Computed values

[rev-vdW-DF2] the reaction SiCl2F2* → SiClF2* + Cl* on Si-terminated Mo3Si(110) (remark: this method missed its lab check; DFT didn't follow the whole path): activation barrier relative to the adsorbed reactant = 0.32 eV, ETS relative to the gas-phase reactant = -0.03 eV
[r2SCAN+rVV10] single Sb atom on freestanding monolayer 1H-MoSe2 with an O_Se substitutional defect in the upper face, at its adsorption site for approach from above (remark: this method missed its lab check): z − z_mid, with z_mid the mid-plane of the sheet = 4.00 Å
[DFT-r2SCAN] strontium-doped Hf0.5Zr0.5O2 in the polar Pca2_1 phase, Sr on 3.12% of cation sites with compensating V_O on 1.56% of O sites, cell and ions relaxed to zero stress, single Zr16Hf15SrO63 SQS cell, single-domain state, 1 along the long axis, 3 along P measured from the fluorite phase (remark: not checked against measurements): e33 = -1.32 C m⁻², e31 = -1.71 C m⁻², e32 = -1.71 C m⁻², e15 = -0.30 C m⁻², e24 = 0.60 C m⁻²
[B2GP-PLYP-D3(BJ)//ωB97X-D3(BJ)] gas-phase dissociative ionization e⁻ + Zr(NEtMe)2 → Zr(NEtMe)⁺ (rearranged) + NEtMe + 2 e⁻ (remark: not checked against measurements; a ground state's spin is unsure): reaction threshold energy from thermochemistry at 0 K = 9.44 eV